Calculations on orthorhombic Cr₁₆SiB₁₅ (space group No. 38) with DFT-PBEsol yield a volume of 8.4 Å³ per atom. Calculations on orthorhombic strontium thioindate (space group No. 70) with DD-RSH-CAM with spin-orbit coupling yield a calculated band gap of 3.81 eV. Calculations on orthorhombic OsBeSi (space group No. 40) with DFT-r2SCAN yield a formation energy of -0.50 eV per atom. With DFT-r2SCAN, we obtain for cubic Pd₇Al₈ (space group No. 221) a formation energy of -0.83 eV per atom. Calculations on the (10-2) surface of Ta15C13 (space group C2/m) with DFT-r2SCAN yield a surface energy of 1.91 J/m². Calculations on the orthorhombic InAl₂BO₆ (0 1 0) surface (space group No. 62) with DFT-r2SCAN yield an ionization potential of 7.18 eV. Calculations on tetragonal LaTiClF₆ (space group No. 129) with DFT-r2SCAN yield a formation energy of -3.79 eV per atom. With DFT-r2SCAN, we obtain for trigonal Ba₂GaNbO₆ (space group No. 164) a density of 6.53 g/cm³, an energy above competing phases of 16 meV/atom and a cohesive energy of 5.97 eV/atom. Calculations on triclinic LiLa₃Mg₂Ag₃As₆ (space group No. 1) with DFT-r2SCAN yield a formation energy of -0.98 eV per atom. Calculations on cubic Mg₃GaN (space group No. 221) with DFT-r2SCAN yield a net magnetic moment of 0.00 μB per atom. Calculations on tetragonal Zr₂Si₂SbSe (space group No. 129) with DFT-r2SCAN yield a volume of 19.4 Å³ per atom. Calculations on tetragonal MgCdHfO₄ (space group No. 91) with r²SCAN+rVV10 yield a formation energy of -2.85 eV per atom. With DFT-r2SCAN, we obtain for monoclinic Hf₃GeNbO₆(AsO₄)₃ (space group No. 8) a volume of 13.8 Å³ per atom. With r²SCAN+rVV10, we obtain for CdGeN2 (space group I-42d) a density of 6.84 g/cm³ and a cohesive energy of 3.90 eV/atom. Calculations on tetragonal Al₂GeTe (space group No. 122) with derived from HSE06+D3, and from the study of doping limits (r²SCAN, against HSE06's band edges) yield a span between the two doping limits of 1.07 eV. With r²SCAN+rVV10, we obtain for the cubic LiNiIn₂ (1 0 0) surface (space group No. 225) (no spin) a surface energy of 1.08 J/m².